We ran hybrid DFT (HSE06) on Br substituting for O (BrO) (site 2 of 2) in post-perovskite MgSiO3 (1/36 substitution) (remark: doubtful: it includes the strain energy of another functional's geometry) and found that its substitution energy E_sub is 11.20 eV.
When I substituting for S (IS) (site 1 of 4) in As1 S2 Te1 (#1) (doped with 12.5% iodine) is calculated with PBEsol+D3(BJ), the theoretical electronic gap between occupied and empty levels is 0.000 eV.
When Br2 Cl4 K2 S1(101) surface (#87) (film 11.3 angstroms in thickness) is calculated with HSEsol, the theoretical smallest direct gap is 2.782 eV.
We ran PET-MAD-S 1.6 (machine-learned potential) on Cd3 Te5 Zn2 (#8) and found that its volume is 32.4 A^3/atom.
When a (110) film of Zr4N (about 11 Å thick) is calculated with hybrid DFT (HSE06), the density of electronic states g(E) within roughly 0.2 eV on either side of the Fermi level is 0.642 states/eV per atom.
We ran MACE-MPA-0 (machine-learned potential) on Hf2 Mo1 Pt1 Si2 (#26) and found that its lowest zone-center optical phonon frequency (negative if imaginary) is 80.29 cm⁻¹.
We ran MACE-MPA-0 (machine-learned potential) on Mg6 S1 Se5(010) surface (#12) (film 17.2 angstroms in thickness) and found that its surface formation energy is 0.55 J/m2.
We ran DFT (LDA) on Co1 O4 V1(100) surface (#12) (film 16.6 angstroms in thickness) and found that its ionization energy is 7.71 eV.